Simulation summary

monoclinic HfO2 (P21/c), Sn on Hf's site next to Ta on Hf's site, charge -1 by DFT-r2SCAN (remark: such values missed their lab check, which had only other elements) => initial-state shift in Hf 4f core-electron binding energy (ΔCEBE) from its perfect-crystal value, for a single atom 3.2 Å from the defect center -0.06 eV, initial-state shift in Hf 4f core-electron binding energy (ΔCEBE) from its perfect-crystal value, for a single atom 3.9 Å from the defect center -0.34 eV, initial-state shift in Hf 4f core-electron binding energy (ΔCEBE) from its perfect-crystal value, for a single atom 4.1 Å from the defect center -0.34 eV, initial-state shift in Hf 4f core-electron binding energy (ΔCEBE) from its perfect-crystal value, for a single atom 4.4 Å from the defect center -0.07 eV